Computed values

Hf2NNi (Cmcm, no. 63)
functional: DFT (r2SCAN)
closest Hf–N contact distance: 2.21 Å
nearest-neighbour Ni–Ni distance: 2.55 Å